Computed values

rev-vdW-DF2 predicts that P_S in freestanding 1L MoS2 (2H phase, biaxial strain ε = +4%) (remark: not checked against measurements) has a formation energy when neutral (from black P and α-S) of 1.68 eV.
HSE06 hybrid DFT predicts that an adatom of H on free-standing monolayer ZrNCl (β) (remark: depends on the cell's size; the same atoms are lower as another defect; not checked against measurements) has an E_form (neutral, from H2 gas) of 2.26 eV.
r2SCAN+rVV10 gives substitutional Pt on the S site in freestanding 1T-SnS2 monolayer (remark: not checked against measurements) a ΔHf of the neutral defect vs. fcc Pt and α-S of 1.93 eV.
HSE06 hybrid DFT gives Ta on W's site in free-standing monolayer WS2 (2H) under 4% biaxial tension (remark: not checked against measurements) a zero-charge formation energy from bcc Ta and bcc W metals of -1.16 eV.
rev-vdW-DF2 predicts that gallium ad-atom on a single freestanding sheet of 2H-phase WSe2 (remark: not checked against measurements) has an energy of formation when neutral, from solid gallium of 1.67 eV.
HSE06 hybrid DFT gives an adatom of Al on free-standing monolayer SnO (remark: the same atoms are lower as another defect; depends on the cell's size; not checked against measurements) a formation energy of the neutral defect relative to bulk fcc Al of 1.12 eV.
r2SCAN+rVV10 gives Bi_Mo point defect in suspended monolayer 2H-MoSe2 (remark: a lower bound, as the guest's own compounds aren't counted; not checked against measurements) an E_f(q = 0), Mo-rich, μ_Bi = μ(solid Bi) of 5.17 eV and an E_f(q = 0), Se-rich, μ_Bi = μ(solid Bi) of 3.12 eV.